First-principles data

- monoclinic ZrO2, Cl(O)-V(O) complex, charge +2, spin 1/2, on the O site with 3 Zr at a mean 2.09 Å and the O site with 3 Zr at a mean 2.09 Å, about C1 symmetry, nucleus: Zr with 6 O at 2.03 to 2.28 Å, 3.48 Å from the atom with the most spin: PBEsol on HSE06 geometries (remark: hardly checked against measurements for such a metal; much of the isotropic part may be the PAW potential's error; the isotropic part is numerically unsure by about 3 MHz; the orbital term is left out, and may be large; the isotropic part lacks core polarization) isotropic component of the ⁹¹Zr hyperfine tensor -57.4 MHz